Computed values

r2SCAN+rVV10 run on Si2Cl6 adsorbed on bare Pt(111), coverage 0.94 per nm², intact (remark: at best metastable, as a reacted form is lower in r2SCAN+rVV10) finished: E_def,surf = 0.00 eV, deformation energy of the adsorbate = 0.08 eV, adsorbate-surface interaction energy E_int at the adsorbed geometry = -0.99 eV, nonlocal dispersion component of E_ads = -0.71 eV